Computed values

Crystal, Space group, System, Theory, Result, lab value
SrCaAg2P2, P-3m1, -, DFT-r2SCAN, volume per atom 22 A^3/atom, -
triclinic AlLaTeSe, P1, 2:2 superlattice, DFT-r2SCAN, average Se nearest-neighbor distance 2.525 Å, -
tetragonal YSi2, -, -, DFT-r2SCAN, lattice constant a 3.977 Å; c lattice constant 14.55 Å; mass per unit volume 4.186 g/cc; average nearest-neighbor distance ⟨d_NN⟩ 2.582 Å; mean nearest-neighbour (NN) distance of silicon for a coordination number of 3 2.362 Å, "a = 4.04, c = 13.42 Å (alpha-ThSi2 type), density 4.39 g/cm³ (tetragonal, theoretical density)"
orthorhombic NiCuNb, Pma2, 2:2 superlattice, DFT-PBEsol, formation energy -0.1 eV atom⁻¹, -